Computed values

DFT-HSE06 gives a substitutional O dopant adjacent to a substitutional Mg dopant in C in Fd-3m (charge +1, spin 3/2, about Cs symmetry, nucleus: C with 4 C at 1.52 to 1.55 Å, 4.74 Å from the atom with the most spin, mean of 4 alike) (remark: the ground state is unsure) an isotropic HFCC for ¹³C of 8.28 MHz, a ¹³C anisotropic hyperfine parameter b (A∥ = a + 2b) of 1.76 MHz, a N↑ − N↓ in the atom's Voronoi cell of 0.037 electrons, a s contribution to the site's PAW-sphere spin magnetisation of 0.004 electrons and a net p-electron spin within the atom's projector augmented-wave sphere of 0.025 electrons.
r2SCAN on HSE06 geometries predicts that a substitutional Cu impurity at the Si site in zinc blende SiC (3C polytype, charge -1, spin 1, about C3v symmetry, nucleus: C with 3 Si at 1.82 Å and 1 Cu at 1.99 Å, 1.99 Å from the atom with the most spin) (remark: in a test radical the isotropic part was over 25% off the all-electron value) has an isotropic HFCC for ¹³C of -0.03 MHz and a ¹³C anisotropic hyperfine parameter b (A∥ = a + 2b) of -0.64 MHz.